DFT results

DFT (PBEsol) predicts that Gd3CuAg2O6 (C2/m) has an isotropic Poisson ratio (VRH) of 0.384, a polycrystalline longitudinal sound velocity of 4.653 km/s, a S-wave velocity of the polycrystalline material of 2.017 km/s and an elastic-constant Debye temperature TD of 266.7 K.
HSE06+D3(BJ) gives Mg2V2I3Br5 (Cm) (remark: not the ground state) an isotropic Poisson ratio (VRH) of 0.267.
DFT (PBEsol) predicts that TiTaSi2 (Immm) has an isotropic Poisson ratio (VRH) of 0.293, a polycrystalline longitudinal sound velocity of 5.846 km/s, a S-wave velocity of the polycrystalline material of 3.164 km/s and an elastic-constant Debye temperature TD of 428.1 K.
HSE06 hybrid DFT predicts that LiTiCu4 (F-43m) has an isotropic Poisson ratio (VRH) of 0.291, a polycrystalline longitudinal sound velocity of 5.211 km/s, a S-wave velocity of the polycrystalline material of 2.831 km/s and an elastic-constant Debye temperature TD of 395.6 K.
DFT (PBEsol) predicts that Ba2YPdO6 (Fm-3m) has an isotropic Poisson ratio (VRH) of 0.283, a polycrystalline longitudinal sound velocity of 6.013 km/s, a S-wave velocity of the polycrystalline material of 3.307 km/s and an elastic-constant Debye temperature TD of 452.9 K.
DFT (PBEsol) predicts that MgHf3N4 (Pm-3m) has an isotropic Poisson ratio (VRH) of 0.206, a polycrystalline longitudinal sound velocity of 6.747 km/s, a S-wave velocity of the polycrystalline material of 4.105 km/s and an elastic-constant Debye temperature TD of 606.0 K.
DFT (PBEsol) predicts that Ga4AsBi3 (P-43m) has an isotropic Poisson ratio (VRH) of 0.289, a polycrystalline longitudinal sound velocity of 3.326 km/s, a S-wave velocity of the polycrystalline material of 1.813 km/s and an elastic-constant Debye temperature TD of 195.3 K.
DFT (PBEsol) gives TiMoAuAl (Pmmm) an isotropic Poisson ratio (VRH) of 0.320, a polycrystalline longitudinal sound velocity of 5.305 km/s, a S-wave velocity of the polycrystalline material of 2.727 km/s and an elastic-constant Debye temperature TD of 366.2 K.
DFT (PBEsol) gives KBaSb (F-43m) an isotropic Poisson ratio (VRH) of 0.300, a polycrystalline longitudinal sound velocity of 3.043 km/s, a S-wave velocity of the polycrystalline material of 1.626 km/s and an elastic-constant Debye temperature TD of 152.4 K.
DFT (PBEsol) gives HfAg (P21/m) (remark: doubtful: it relaxed to a cell whose proportions differ from the given one's by over 8%) an isotropic Poisson ratio (VRH) of 0.388, a polycrystalline longitudinal sound velocity of 3.605 km/s, a S-wave velocity of the polycrystalline material of 1.545 km/s and an elastic-constant Debye temperature TD of 194.4 K.
AM05 gives La3ZrO (Pm-3m) an isotropic Poisson ratio (VRH) of 0.291, a polycrystalline longitudinal sound velocity of 3.994 km/s, a S-wave velocity of the polycrystalline material of 2.168 km/s and an elastic-constant Debye temperature TD of 245.8 K.
DFT (PBEsol) gives TaSi (P213) an isotropic Poisson ratio (VRH) of 0.281, a polycrystalline longitudinal sound velocity of 5.581 km/s, a S-wave velocity of the polycrystalline material of 3.082 km/s and an elastic-constant Debye temperature TD of 409.1 K.